Calculated properties

Task: estimate the r2SCAN meta-GGA result for TaV2C (space group Cmcm, No. 63).
Answer: magnetization M 0.00 μ_B/atom